DFT results

LAK on r2SCAN geometries predicts that an O atom (bonded to 4 Zn; 2.65 Å from the defect) at interstitial H (charge -1; as H on metal; nearest metals Zn at 1.7 Å, Zn at 1.7 Å, Zn at 2.2 Å, Zn at 2.8 Å and Zn at 3.4 Å) in amorphous Ga-Zn oxide (Ga:Zn = 1:5) (remark: such values missed their lab check; a learned potential made the glass; usually not the lowest form at this charge) has a NQCC C_Q for ¹⁷O of -1.97 MHz. LAK on r2SCAN geometries gives an O atom (bonded to 2 In, 1 Ga and 1 Zn; 3.14 Å from the defect) at interstitial H (charge -1; as a hydroxyl; nearest metals Zn at 2.3 Å, In at 2.6 Å, In at 2.6 Å, Zn at 2.9 Å and In at 3.0 Å) in amorphous In-Ga-Zn oxide (In:Ga:Zn = 4:1:1) (remark: such values missed their lab check; a learned potential made the glass; it may ionize in a larger cell; metals trap two of the electrons, and in HSE06 such forms are almost never as stable as charge +1) a NQCC C_Q for ¹⁷O of -1.47 MHz. LAK on r2SCAN geometries gives an O atom (bonded to 2 Ga and 1 Zn; 3.13 Å from the defect) at an O vacancy (charge 0; the missing O was bonded to 2 Ga and 1 Zn; nearest metals Ga at 1.5 Å, Ga at 1.7 Å, Ga at 3.5 Å, Ga at 3.6 Å and Zn at 3.6 Å) in amorphous gallium-zinc oxide (1:1 Ga:Zn) (remark: such values missed their lab check; a learned potential made the glass; includes a lasting rearrangement of the glass) a NQCC C_Q for ¹⁷O of 4.84 MHz. LAK on r2SCAN geometries gives an O atom (bonded to 4 In; 3.84 Å from the defect) at an O vacancy with one H 4.1 Å away (charge +1; as H on metal; the missing O was bonded to 4 In; the metals nearest to the vacant site are In at 2.2 Å, In at 2.3 Å, In at 2.5 Å, In at 2.7 Å and Zn at 2.9 Å) in amorphous indium-zinc oxide (5:1 In:Zn) (remark: such values missed their lab check; a learned potential made the glass) a NQCC C_Q for ¹⁷O of 2.10 MHz. HSE06 on r2SCAN geometries predicts that an O atom (bonded to 2 In and 2 Zn; 3.83 Å from the defect) at interstitial H (charge -1; as H on metal; nearest metals Zn at 1.9 Å, In at 1.9 Å, Zn at 2.1 Å, Zn at 2.2 Å and In at 3.4 Å) in a-In–Ga–Zn–O with cation ratio In:Ga:Zn = 2:1:3 (remark: such values missed their lab check; a learned potential made the glass; usually not the lowest form at this charge; includes a lasting rearrangement of the glass) has a NQCC C_Q for ¹⁷O of 2.48 MHz. HSE06 on r2SCAN geometries gives an O atom (bonded to 1 Ga and 2 Zn at 1.79 to 1.93 Å) in amorphous gallium-zinc oxide (1:2 Ga:Zn) (undefected host, quenched structure no. 6) (remark: such values missed their lab check; a learned potential made the glass) a NQCC C_Q for ¹⁷O of 4.80 MHz. DFT-r2SCAN predicts that an O atom (bonded to 2 In and 2 Zn; 3.07 Å from the defect) at an O vacancy holding one H (charge -1; as H on metal; the missing O was bonded to 5 Zn; nearest metals Zn at 1.8 Å, Zn at 1.9 Å, Zn at 2.1 Å, Zn at 2.2 Å and Zn at 2.3 Å) in amorphous indium-zinc oxide (1:2 In:Zn) (remark: such values missed their lab check; a learned potential made the glass; it may ionize in a larger cell; metals trap two of the electrons, and in HSE06 such forms are almost never as stable as charge +1) has a NQCC C_Q for ¹⁷O of -2.42 MHz and a η (EFG) of 0.82. HSE06 on r2SCAN geometries predicts that an O atom (bonded to 3 In and 1 Zn; 3.21 Å from the defect) at interstitial H (charge -1; as a hydroxyl; nearest metals Zn at 2.6 Å, In at 2.9 Å, In at 2.9 Å, Ga at 3.0 Å and In at 3.1 Å) in amorphous In-Ga-Zn oxide (In:Ga:Zn = 3:1:1) (remark: such values missed their lab check; a learned potential made the glass; it may ionize in a larger cell; metals trap two of the electrons, and in HSE06 such forms are almost never as stable as charge +1) has a NQCC C_Q for ¹⁷O of 1.70 MHz. DFT-r2SCAN gives an O atom (bonded to 3 In; to 4 In without the defect; 1.98 Å from the defect) at an O vacancy (charge +2; the missing O was bonded to 3 In and 1 Ga; nearest metals In at 2.0 Å, In at 2.0 Å, Ga at 2.2 Å, In at 2.6 Å and Ga at 3.7 Å) in amorphous indium-gallium oxide (3:1 In:Ga) (remark: such values missed their lab check; a learned potential made the glass) a NQCC C_Q for ¹⁷O of 4.66 MHz and a η (EFG) of 0.70. DFT-r2SCAN predicts that an O atom (bonded to 3 In; 3.24 Å from the defect) at an O vacancy (charge +2; the missing O was bonded to 4 In; nearest metals In at 1.8 Å, In at 2.3 Å, In at 2.5 Å, In at 2.8 Å and Ga at 3.5 Å) in amorphous indium-gallium oxide (2:1 In:Ga) (remark: such values missed their lab check; a learned potential made the glass; includes a lasting rearrangement of the glass) has a NQCC C_Q for ¹⁷O of 5.51 MHz and a η (EFG) of 0.26. LAK on r2SCAN geometries gives an O atom (bonded to 3 Ga; 3.02 Å from the defect) at an O vacancy with two H 2.7 and 4.2 Å away (charge +2; as one H on metal and a hydroxyl; the missing O was bonded to 3 Ga; the metals nearest to the vacant site are Ga at 2.0 Å, Ga at 2.1 Å, Ga at 2.4 Å, Ga at 2.8 Å and Ga at 3.4 Å) in amorphous gallium-zinc oxide (5:1 Ga:Zn) (remark: such values missed their lab check; a learned potential made the glass) a NQCC C_Q for ¹⁷O of 3.99 MHz. HSE06 on r2SCAN geometries predicts that an O atom (bonded to 2 Ga and 1 Zn at 1.84 to 2.07 Å) in a-In–Ga–Zn–O with cation ratio In:Ga:Zn = 2:3:1 (undefected host, quenched structure no. 7) (remark: such values missed their lab check; a learned potential made the glass) has a NQCC C_Q for ¹⁷O of 6.03 MHz. DFT-r2SCAN predicts that an O atom (bonded to 1 Ga and 2 Zn; 2.88 Å from the defect) at an O vacancy holding two H (charge +2; as one H on metal and a hydroxyl; the missing O was bonded to 2 In and 2 Zn; nearest metals Zn at 1.9 Å, In at 2.2 Å, In at 2.5 Å, Zn at 2.6 Å and Ga at 3.3 Å) in a-In–Ga–Zn–O with cation ratio In:Ga:Zn = 1:1:2 (remark: such values missed their lab check; a learned potential made the glass) has a NQCC C_Q for ¹⁷O of 4.30 MHz and a η (EFG) of 0.34. HSE06 on r2SCAN geometries gives an O atom (bonded to 1 Ga and 2 Zn; 2.99 Å from the defect) at interstitial H (charge -1; as H on metal; nearest metals Zn at 1.7 Å, Ga at 1.7 Å, Zn at 2.5 Å, Zn at 2.9 Å and Zn at 3.1 Å) in amorphous In-Ga-Zn oxide (In:Ga:Zn = 1:3:6) (remark: such values missed their lab check; a learned potential made the glass; usually not the lowest form at this charge) a NQCC C_Q for ¹⁷O of 4.84 MHz. HSE06 on r2SCAN geometries predicts that an O atom (bonded to 2 In and 2 Zn; 2.85 Å from the defect) at an O vacancy holding two H (charge 0; as two H on metals; the missing O was bonded to 1 In and 2 Zn; nearest metals Zn at 1.9 Å, In at 2.1 Å, Zn at 2.1 Å, Zn at 2.8 Å and Zn at 3.0 Å) in a-In–Ga–Zn–O with cation ratio In:Ga:Zn = 5:1:6 (remark: such values missed their lab check; a learned potential made the glass; includes a lasting rearrangement of the glass) has a NQCC C_Q for ¹⁷O of 2.51 MHz. HSE06 on r2SCAN geometries gives an O atom (bonded to 2 Ga and 1 Zn; 3.17 Å from the defect) at interstitial H (charge -1; as a hydroxyl; nearest metals Ga at 2.4 Å, Zn at 2.4 Å, Zn at 2.5 Å, Ga at 3.0 Å and Ga at 3.4 Å) in amorphous gallium-zinc oxide (2:1 Ga:Zn) (remark: such values missed their lab check; a learned potential made the glass; metals trap two of the electrons; includes a lasting rearrangement of the glass) a NQCC C_Q for ¹⁷O of 5.34 MHz. DFT-r2SCAN predicts that an O atom (bonded to 1 In and 2 Ga at 1.85 to 2.08 Å) in a-In–Ga–Zn–O with cation ratio In:Ga:Zn = 1:4:1 (undefected host, quenched structure no. 3) (remark: such values missed their lab check; a learned potential made the glass) has a NQCC C_Q for ¹⁷O of 4.16 MHz and a η (EFG) of 0.50. LAK on r2SCAN geometries predicts that an O atom (of a hydroxyl; neighbours Ga at 1.88 Å (which has 4 O), Zn at 2.07 Å (5 O); H at 0.969 Å; 0.97 Å from the defect) at interstitial H (charge +1; as a hydroxyl; nearest metals Ga at 2.4 Å, Zn at 2.5 Å, Ga at 2.8 Å, Zn at 2.9 Å and Ga at 3.1 Å) in amorphous In-Ga-Zn oxide (In:Ga:Zn = 3:2:1) (remark: such values missed their lab check; a learned potential made the glass; the sign means little, as η is near 1) has a NQCC C_Q for ¹⁷O of -6.75 MHz and a η (EFG) of 0.85. DFT-r2SCAN predicts that an O atom (bonded to 3 In and 1 Zn; to 2 In and 1 Zn without the defect; 2.50 Å from the defect) at interstitial H (charge -1; as H on metal; nearest metals In at 1.9 Å, In at 2.0 Å, Zn at 2.3 Å, Zn at 2.8 Å and In at 3.2 Å) in a-In–Ga–Zn–O with cation ratio In:Ga:Zn = 3:1:2 (remark: such values missed their lab check; a learned potential made the glass; usually not the lowest form at this charge) has a NQCC C_Q for ¹⁷O of 3.24 MHz and a η (EFG) of 0.29. LAK on r2SCAN geometries gives an O atom (bonded to 1 In and 2 Ga; 3.77 Å from the defect) at an O vacancy with one H 4.3 Å away (charge +1; as H on metal; the missing O was bonded to 1 In and 2 Ga; the metals nearest to the vacant site are Ga at 1.9 Å, In at 2.0 Å, Ga at 2.3 Å, In at 2.9 Å and Ga at 3.5 Å) in amorphous In-Ga oxide (In:Ga = 1:2) (remark: such values missed their lab check; a learned potential made the glass) a NQCC C_Q for ¹⁷O of 3.78 MHz. HSE06 on r2SCAN geometries predicts that an O atom (bonded to 2 Ga and 1 Zn; to 1 Ga and 2 Zn without the defect; 2.46 Å from the defect) at an O vacancy holding one H (charge +1; as H on metal; the missing O was bonded to 2 In and 1 Ga; nearest metals Ga at 1.7 Å, In at 2.2 Å, In at 2.3 Å, Ga at 3.0 Å and Zn at 3.1 Å) in InGaZnO4 (amorphous, low density, 4.75 g/cm³) (remark: such values missed their lab check; a learned potential made the glass; the sign means little, as η is near 1) has a NQCC C_Q for ¹⁷O of -4.74 MHz. DFT-r2SCAN gives an O atom (bonded to 3 Ga at 1.83 to 1.96 Å) in a-Ga2O3 (undefected host, quenched structure no. 7) (remark: such values missed their lab check; a learned potential made the glass) a NQCC C_Q for ¹⁷O of 6.11 MHz and a η (EFG) of 0.44. HSE06 on r2SCAN geometries predicts that an O atom (bonded to 3 Ga; 2.51 Å from the defect) at an O vacancy (charge 0; the missing O was bonded to 3 Ga; nearest metals Ga at 1.4 Å, Ga at 1.7 Å, Ga at 2.8 Å, Ga at 3.1 Å and Ga at 3.3 Å) in amorphous indium-gallium oxide (1:5 In:Ga) (remark: such values missed their lab check; a learned potential made the glass; includes a lasting rearrangement of the glass) has a NQCC C_Q for ¹⁷O of 6.82 MHz. HSE06 on r2SCAN geometries gives an O atom (bonded to 1 In and 2 Ga; 3.32 Å from the defect) at interstitial H (charge -1; as a hydroxyl; nearest metals In at 2.6 Å, In at 2.6 Å, Ga at 2.7 Å, Ga at 2.8 Å and Ga at 3.0 Å) in a-In–Ga–Zn–O with cation ratio In:Ga:Zn = 1:2:1 (remark: such values missed their lab check; a learned potential made the glass; metals trap two of the electrons, and in HSE06 such forms are almost never as stable as charge +1; includes a lasting rearrangement of the glass) a NQCC C_Q for ¹⁷O of 5.24 MHz. LAK on r2SCAN geometries gives an O atom (bonded to 2 In and 2 Zn; 3.91 Å from the defect) at an O vacancy (charge 0; the missing O was bonded to 3 In; nearest metals In at 1.9 Å, In at 2.0 Å, In at 2.5 Å, Zn at 3.0 Å and Zn at 3.1 Å) in amorphous indium-zinc oxide (2:1 In:Zn) (remark: such values missed their lab check; a learned potential made the glass; the sign means little, as η is near 1) a NQCC C_Q for ¹⁷O of 1.75 MHz. DFT-r2SCAN predicts that an O atom (bonded to 1 In and 2 Ga at 1.90 to 2.13 Å) in amorphous indium-gallium oxide (1:1 In:Ga) (undefected host, quenched structure no. 5) (remark: such values missed their lab check; a learned potential made the glass) has a NQCC C_Q for ¹⁷O of 3.89 MHz and a η (EFG) of 0.35. LAK on r2SCAN geometries gives an O atom (bonded to 2 In and 2 Zn; 2.86 Å from the defect) at an O vacancy (charge 0; the missing O was bonded to 4 Zn; nearest metals Zn at 1.6 Å, Zn at 1.7 Å, Zn at 1.8 Å, Zn at 2.5 Å and In at 3.0 Å) in amorphous indium-zinc oxide (1:5 In:Zn) (remark: such values missed their lab check; a learned potential made the glass; it may ionize in a larger cell) a NQCC C_Q for ¹⁷O of 2.59 MHz. DFT-r2SCAN predicts that an O atom (bonded to 3 In; 2.94 Å from the defect) at an O vacancy holding one H (charge -1; as H on metal; the missing O was bonded to 2 In and 1 Ga; nearest metals In at 1.8 Å, In at 1.8 Å, Ga at 2.1 Å, In at 3.1 Å and Ga at 3.2 Å) in a-In–Ga–Zn–O with cation ratio In:Ga:Zn = 4:2:3 (remark: such values missed their lab check; a learned potential made the glass; it may ionize in a larger cell; metals trap two of the electrons, and in HSE06 such forms are almost never as stable as charge +1) has a NQCC C_Q for ¹⁷O of 5.08 MHz and a η (EFG) of 0.42. LAK on r2SCAN geometries gives an O atom (bonded to 2 In and 1 Zn; 2.85 Å from the defect) at an O vacancy with one H 2.2 Å away (charge -1; as H on metal; the missing O was bonded to 2 In and 1 Zn; the metals nearest to the vacant site are Zn at 1.7 Å, In at 2.0 Å, In at 2.4 Å, Zn at 2.9 Å and Ga at 3.5 Å) in a-In–Ga–Zn–O with cation ratio In:Ga:Zn = 2:1:2 (remark: such values missed their lab check; a learned potential made the glass; metals trap two of the electrons, and in HSE06 such forms are almost never as stable as charge +1) a NQCC C_Q for ¹⁷O of 4.37 MHz.